* SnMnBaSb (Cmcm): HSE06 hybrid DFT atomic volume 30.8 Å³ per atom
* InPd3 (Pm-3m): r2SCAN+D3(BJ)-ATM atomic volume 15.8 Å³ per atom